DFT results

r2SCAN ΔSCF on r2SCAN+rVV10 geometries run on hydroxylated m-HfO₂(1̄11) with 2.3 terminal OH, 2.3 bridging OH and 2.3 H₂O per nm², surface O atom (bonded to Hf, and to Si of the adsorbate; accepting an H bond from O; 0.3 Å below the adsorbate-free surface's top heavy atom) beside the adsorbed product of the step O-H* + SiH2(NEt2)2 → O-SiH2(NEt2)* + HNEt2, 0.76 nm⁻² coverage (remark: its lab check passed, but had no case like this; the product may have lower forms) finished: core-level O 1s binding energy (from the vacuum level of the adsorbate-free surface, calibrated to one measured line) = 535.56 eV, core-level O 1s binding-energy shift (relative to the substrate's own line) = 0.82 eV, initial-state part of the O 1s shift (relative to the substrate's own line) = 0.15 eV, final-state (screening) part of the O 1s shift (relative to the substrate's own line) = 0.67 eV
r2SCAN ΔSCF on r2SCAN+rVV10 geometries run on α-cristobalite SiO2(101) with 4.9 single silanols per nm², O atom (in C6H13O3V; bonded to C and V; accepting an H bond from O) of the adsorbed product of the step O-VO(OiPr)2* + H → O-VO(OiPr)(OCMe2)* + H2 (earlier: VO(OiPr)3 binds at O-H and loses OiPr as iPrOH), coverage 0.61 per nm² (remark: its lab check passed, but had no case like this; the product may have lower forms) finished: core-level O 1s binding energy (from the vacuum level of the adsorbate-free surface, calibrated to one measured line) = 536.26 eV, core-level O 1s binding-energy shift (relative to the substrate's own line) = -1.72 eV, initial-state part of the O 1s shift (relative to the substrate's own line) = -0.82 eV, final-state (screening) part of the O 1s shift (relative to the substrate's own line) = -0.90 eV
HSE06 ΔSCF on r2SCAN+rVV10 geometries run on amorphous Al2O3 with 7.2 OH per nm², surface O atom (bonded to 3 Al; accepting an H bond from O; 2.9 Å below the adsorbate-free surface's top heavy atom) beside the adsorbed product of the step O-H* + TiCl4 → O-TiCl3* + HCl, coverage 0.90 per nm² (remark: its lab check passed, but had no case like this; one small patch, and a learned potential made the glass; the surface is metastable, as it has a lower form; the product may have lower forms) finished: core-level O 1s binding energy (from the vacuum level of the adsorbate-free surface, calibrated to one measured line) = 535.94 eV, core-level O 1s binding-energy shift (relative to the substrate's own line) = -0.05 eV
PBEsol ΔSCF on r2SCAN+rVV10 geometries run on hydroxylated monoclinic ZrO₂(1̄11) surface (4.5 bridging OH/nm²), surface O atom (bonded to 3 Zr, and to S of the adsorbate; 0.7 Å below the adsorbate-free surface's top heavy atom) beside reacted SOCl2 (split into OS (on O and Zr), HCl (with H from the slab, on Zr) and Cl (on Zr)), 0.75 nm⁻² coverage (remark: its lab check passed, but had no case like this; other products may be lower) finished: core-level O 1s binding energy (from the vacuum level of the adsorbate-free surface, calibrated to one measured line) = 536.70 eV, core-level O 1s binding-energy shift (relative to the substrate's own line) = 1.87 eV
r2SCAN ΔSCF on r2SCAN+rVV10 geometries run on ZnO(0001) (wurtzite, hydroxylated, 5.6 bridging OH/nm²), surface O atom (bonded to H and 2 Zn; accepting an H bond from O; 0.1 Å above the adsorbate-free surface's top heavy atom) beside reacted iPrOH (split into C3H7O (on Zn) and H (on O)), 0.92 nm⁻² coverage (remark: the slab has an unscreened polarization field; the slab's own field lowers the top's lines by roughly 0.2 eV against the substrate's; other products may be lower) finished: core-level O 1s binding energy (from the vacuum level of the adsorbate-free surface, calibrated to one measured line) = 534.68 eV, core-level O 1s binding-energy shift (relative to the substrate's own line) = 1.41 eV, initial-state part of the O 1s shift (relative to the substrate's own line) = 0.37 eV
r2SCAN ΔSCF on r2SCAN+rVV10 geometries run on amorphous InGaZnO4 with 6.9 OH per nm², surface O atom (bonded to Ga, Zn and In, and to Zr of the adsorbate; 1.9 Å below the adsorbate-free surface's top heavy atom) beside the adsorbed product of the step O-H* + O-ZrCl3* → (O)2ZrCl2* + HCl (earlier: ZrCl4 binds at O-H and loses Cl as HCl), coverage 0.86 per nm² (remark: its lab check passed, but had no case like this; one small patch, and a learned potential made the glass; the surface is metastable, as it has a lower form; the product may have lower forms) finished: core-level O 1s binding energy (from the vacuum level of the adsorbate-free surface, calibrated to one measured line) = 534.98 eV, core-level O 1s binding-energy shift (relative to the substrate's own line) = 0.43 eV, initial-state part of the O 1s shift (relative to the substrate's own line) = 0.37 eV, final-state (screening) part of the O 1s shift (relative to the substrate's own line) = 0.06 eV